Computed values

Formula & Symmetry & System & Method & Remark & Result \\
\hline
wurtzite AlN & P63mc & Hf on Al's site next to a vacancy of Al, charge +1, spin 3/2, about Cs symmetry, nucleus: Al with 4 N at 1.87 to 1.88 Å, 1.87 Å from the atom with the most spin, mean of 2 alike & HSE06 & the ground state is unsure; the isotropic part lacks core polarization & ²⁷Al Fermi contact coupling A_iso -9.55 MHz; ²⁷Al dipolar hyperfine coupling b (A_∥ = a_iso + 2b) 0.39 MHz \\
thermal ALD of TiSi2 on Si/Ti-terminated C54-TiSi2(131) (axes a < b < c) from Ti(N(CH3)2)2Cl2, then Si2Cl6, then H2 & - & doses: 10 Pa for 2 s then 100 Pa for 10 s then 100 Pa for 10 s, with 5 s purges & a mean-field microkinetic model on r2SCAN+rVV10//rev-vdW-DF2 (worse than guessing on published processes) & this model missed its lab check; growth from the precursor alone may be false; the model has no sink for the precursor's carbon, so any that stays limits growth; saturation is unsure, as dense layers rebuild the surface; self-limited growth, off the film's composition, with solid TiN favoured; not yet steady & net Si atom uptake per ALD cycle at 400 °C 0.15 atoms/nm²; net Ti atom uptake per ALD cycle at 400 °C 0.15 atoms/nm² \\
α-alumina & R-3c, #167 & Pt_i, total spin moment of 0 μB in the +4 charge state and 1 μB in the +3 charge state & DD-r2SCAN & the same atoms are lower as another defect; an unsure charge correction; such values missed their lab check & emission bandwidth at 0 K for electron capture by a center of charge +4 0.92 eV; emission linewidth at 0 K for hole capture by the +3 charge state 0.84 eV \\
alpha-cristobalite SiO2 (101) surface carrying 4.9 × 10¹⁴ single silanols/cm² & - & band of the O-H stretch of weakly hydrogen-bonded OH bonded to Si (the lower in wavenumber of 2 such; one mode per cell) at the reacting site before the step O-H* + HfCp(NMe2)3 → O-Hf(NMe2)3* + CpH, 1.6 nm² supercell & r2SCAN+rVV10 & - & average bond length for the stretching mode 0.968 Å; longitudinal interatomic force constant (Cartesian IFC) of the bond 47.1 eV/Å²; d(H···O) 2.30 Å \\
a-Ga-Zn-O (cation ratio Ga:Zn = 5:1) & - & O atom (bonded to 2 Ga and 1 Zn; 2.58 Å from the defect) at interstitial H (charge +1; as a hydroxyl; nearest metals Ga at 2.3 Å, Ga at 2.4 Å, Ga at 2.7 Å, Ga at 2.9 Å and Ga at 3.0 Å) & r2SCAN & not checked against measurements; a learned potential made the glass; without the cell's charged background, about 0.2 eV higher per unit of positive charge; with the core hole its sign may differ & initial-state O 1s core-level binding energy shift relative to the O average in the defect-free film -0.24 eV; initial-state ΔBE(O 1s) vs. the same atom without the defect 0.05 eV \\
a-InGaZnO (In:Ga:Zn = 1:4:1) & - & Ga atom (bonded to 4 O; 3.79 Å from the defect) at an O vacancy (charge +2; the missing O was bonded to 3 Ga; nearest metals Ga at 2.4 Å, Ga at 2.8 Å, Ga at 2.9 Å, Ga at 3.2 Å and Ga at 3.3 Å) & r2SCAN & not checked against measurements; a learned potential made the glass; includes a lasting rearrangement of the glass; without the cell's charged background, about 0.2 eV higher per unit of positive charge; with the core hole its sign may differ & initial-state Ga 1s core-level binding energy shift relative to the Ga average in the defect-free film -0.40 eV; initial-state ΔBE(Ga 1s) vs. the same atom without the defect -0.26 eV \\
polar orthorhombic ZrO2 (space group Pca2_1) with 3.12% of the cations replaced by Sr and 6.25% by Nb & - & at zero stress, single quasirandom Zr29Nb2SrO64 supercell without domain walls, tensor axes: 1 long axis, 3 along P (P = 0 in fluorite) & r2SCAN & not checked against measurements & piezoelectric coefficient d33 -1.9 pm/V; piezoelectric coefficient d31 -5.5 pm/V; piezoelectric coefficient d32 -3.0 pm/V; piezoelectric coefficient d15 -3.9 pm/V; piezoelectric coefficient d24 10.2 pm/V; clamped-film piezoelectric coefficient d33,f along c -4.35 pm/V \\
RuSi (ruthenium monosilicide) & Pm-3m, #221 & W_Ru, element-rich limits at μ_i = μ_i(pure element) or where a vacancy formation energy reaches zero, other compounds neglected & RPBE on r2SCAN geometries & not checked against measurements; may not be converged with the cell's size & solution energy of W under Ru-rich conditions, relative to bulk W 0.68 eV; solution energy of W under Si-rich conditions, relative to bulk W 0.21 eV \\
hexagonal lanthanum oxide & P-3m1, #164 & Va_La-Si_La associate, charge -1, spin 1/2, about C1 symmetry, nucleus: La with 7 O at 2.26 to 2.93 Å, 2.51 Å from the atom with the most spin & DD-PBE0 on HSE06 geometries & this charge is never the stable one; the isotropic part lacks core polarization & ¹³⁹La Fermi contact hyperfine coupling -15.4 MHz; b(¹³⁹La) (A∥ = a_iso + 2b) 2.18 MHz \\
m-hafnium oxide & - & Sr_Hf-S_O associate, charge +1, spin 1/2, on the O site with 3 Hf at a mean 2.08 Å, about C1 symmetry, nucleus: O with 3 Hf at 2.04 to 2.13 Å, 2.55 Å from the atom with the most spin & PBEsol on HSE06 geometries & this charge is never the stable one & isotropic ¹⁷O hyperfine constant A_iso -13.6 MHz; ¹⁷O anisotropic hfi parameter (A∥ − a)/2 -9.67 MHz; ¹⁷O NQCC 0.91 MHz; integrated spin magnetization in the atom's Voronoi volume 0.064 electrons \\
a-HfO2 on a-In2O3 & - & O atom (bonded to 2 In at 2.06 to 2.32 Å and 1 Hf at 2.21 Å; 2.3 Å from the defect's centre; 1.2 Å into the amorphous In2O3 from the interface) at an O vacancy with 2 N in place of 2 O beside it (charge +2; 0.6 Å into the amorphous In2O3 from the interface) in a stack & r2SCAN ΔSCF on HSE06 geometries & atoms' shifts narrowly missed their lab check; one small model of the interface; includes a wider rearrangement of the stack & ΔE_B(O 1s) relative to the same atom in the defect-free system -0.08 eV \\
IrSi (iridium monosilicide) & Pnma, #62 & indium interstitial migration, lattice constants ordered as b < a < c & PBEsol on r2SCAN geometries & not checked against measurements & diffusion barrier along [010] 1.96 eV; 3D migration barrier 2.70 eV; solution energy at the highest saddle point, relative to bulk In 5.00 eV \\
substitutional C on an O site with added H near the amorphous Al2O3/amorphous In3GaZn2O8 interface & - & at a depth of 5.3 Å in amorphous In3GaZn2O8 from interface 1 & r2SCAN & one site in one model; includes a wider rearrangement of the stack; its depth differs with its charge; not checked against measurements & H binding energy at fixed charge state q = +4 (free-atom reference, positive = bound) -0.80 eV \\
the reaction SiH4* → SiH3* + H* on Si-terminated NiSi2(111) precovered with 7.8 CO per nm² & - & 1.15 nm² cell & RPBE//rev-vdW-DF2 & the layer has a lower arrangement that the search missed; counts from the reactant's rearranged layer; the top may be too high, as its layer is in a higher form than the reactant's; the layer is metastable; only an estimate, as no saddle converged; it binds differently on the clean surface & difference in gas-referenced transition-state energy between the covered and clean surfaces (covered − clean) 0.14 eV \\
bare anatase TiO2(101) & - & Ga atom (bonded to 3 C, and to O of the surface) of intact adsorbed GaMe3, coverage 0.86 per nm² & r2SCAN ΔSCF on r2SCAN+rVV10 geometries & its lab check passed, but had no case like this; its calibration, in a metal, may not carry over & Ga 2p3/2 BE (vs. E_vac of the adsorbate-free surface, one-point calibration to experiment) 1121.36 eV \\
monoclinic zirconia & - & Ta_Zr-Ca_Zr associate, charge 0, spin 1/2, about C1 symmetry, nucleus: Zr with 7 O at 2.07 to 2.22 Å, 2.22 Å from the atom with the most spin & DD-PBE0 on HSE06 geometries & this charge is never the stable one & ⁹¹Zr nuclear quadrupole coupling constant (NQCC) -29.7 MHz; integrated spin magnetization in the atom's Voronoi volume -0.014 electrons \\
protonolysis reaction ScBr3 + (CH3)2NNH2 → Sc(CH3N(CH3)NH)Br2 + HBr in the gas phase & - & - & ωB97X-D3(BJ) & - & newly formed Sc–N bond distance in product 1 1.94 Å; Mayer bond index for the Sc-N bond formed in the first product 1.28; Hirshfeld stockholder charge on the first product's scandium atom 0.55 e; H-Br distance (new bond, second product) 1.42 Å; Mayer bond order of the second product's new hydrogen–bromine bond 0.99 \\
In substituting for P near the interface between Al2O3 and In-terminated InP(001) & - & 1.1 Å into the InP from interface 2, the lower cation-terminated (001) face of InP against Al2O3, at a site bonded to 4 In & TASK & one site in one model; shallow levels aren't counted; includes a wider rearrangement of the stack & equilibrium charge state with E_F = E_VBM of InP 2 e; stable charge state at the CBM of InP -2 e \\
a-In-Zn-O (cation ratio In:Zn = 1:2) & - & O atom (bonded to 3 In and 1 Zn; 3.21 Å from the defect) at an O vacancy holding one H (charge +1; as H on metal; the missing O was bonded to 2 In and 2 Zn; nearest metals Zn at 1.9 Å, In at 2.3 Å, Zn at 2.6 Å, In at 2.7 Å and Zn at 3.1 Å) & r2SCAN & such values missed their lab check; a learned potential made the glass; the sign means little, as η is near 1 & ¹⁷O quadrupolar coupling constant C_Q -2.00 MHz; quadrupolar asymmetry parameter η_Q 0.94 \\
a-InGaZnO (In:Ga:Zn = 2:1:3) & - & In atom (neighbours O at 2.10, 2.12, 2.20 and 2.28 Å; H at 1.79 Å; nearest metal Ga at 3.15 Å; 1.79 Å from the defect) at an O vacancy holding one H (charge -1; as H on metal; the missing O was bonded to 2 In and 2 Zn; nearest metals Zn at 1.7 Å, In at 1.8 Å, Zn at 2.0 Å, In at 2.4 Å and In at 3.5 Å) & HSE06 on r2SCAN geometries & such values missed their lab check, which had only other elements; a learned potential made the glass; it may ionize in a larger cell; metals trap two of the electrons, and in HSE06 such forms are almost never as stable as charge +1 & ¹¹⁵In C_Q -156 MHz; quadrupolar asymmetry parameter η_Q 0.39 \\
the gas-phase dissociative electron attachment e⁻ + Ti(CH2tBu)Cl3 → Ti(CH2tBu)Cl2 + Cl⁻ & - & - & ωB97M-V//ωB97X-D3(BJ) & not checked against measurements & E_th (thermochemical, 0 K) 0.47 eV \\
Ge (germanium) & - & P_i, q = -1, defect density 1×10²⁰ cm⁻³, without phonon-carrier scattering & r2SCAN + T-matrix and Boltzmann transport & this method missed its lab check on dopants that give free carriers; rough, as its electronic state depends on the k-points; rough, as an atom is too loosely held to be harmonic; sensitive to a small gap between the defect's levels & κ_L (300 K, massless defect, IFC perturbation only) 35.4 W/m·K \\
BAs (space group F-43m) doped with O to 2.3×10²¹ cm⁻³ (6.25% substitution of As) & - & host at its undoped r2SCAN lattice constants, regularly spaced neutral dopants with local mm2 symmetry, without spin-orbit effects & TASK on r2SCAN geometries & not checked against measurements; the valence band edge is ill-defined & computed average energy of the lowest majority-spin dopant band in the gap above the VB edge 0.11 eV; computed E_min(IB, majority spin) − E_VBM for the lowest in-gap impurity band -0.10 eV; computed upper band edge of the lowest majority-channel dopant band within the bandgap, referenced to the VBM 0.27 eV; electron filling of the lowest-lying majority-spin impurity band within the bandgap 100 %; O weight of the lowest majority-spin impurity band in the band gap 6 %; share on O's neighbours of the lowest majority-spin impurity band in the gap 46 % \\
a-InGaZnO (In:Ga:Zn = 2:3:1) & - & O atom (bonded to 1 In, 1 Ga and 1 Zn; to 1 In and 2 Ga without the defect; 1.98 Å from the defect) at an O vacancy (charge +2; the missing O was bonded to 1 In, 2 Ga and 1 Zn; nearest metals Zn at 2.2 Å, Ga at 2.3 Å, Ga at 2.3 Å, In at 2.5 Å and Ga at 3.3 Å) & r2SCAN & not checked against measurements; a learned potential made the glass; includes a lasting rearrangement of the glass; without the cell's charged background, about 0.2 eV higher per unit of positive charge; with the core hole its sign may differ & initial-state O 1s core-level binding energy shift relative to the O average in the defect-free film -0.16 eV; initial-state ΔBE(O 1s) vs. the same atom without the defect 0.38 eV \\